Q: What does optB88-vdW give for Ti2HfGa5 (space group I4mm, tetragonal) (remark: doubtful: it includes the strain energy of another functional's geometry)?
A: The formation energy from the elements is -0.30 eV atom⁻¹.

Q: What does LDA give for Sr2Mg2HfScAu4 (space group C222, orthorhombic)?
A: The average DOS within approximately ±0.2 eV of the Fermi level is 0.968 states/eV per atom.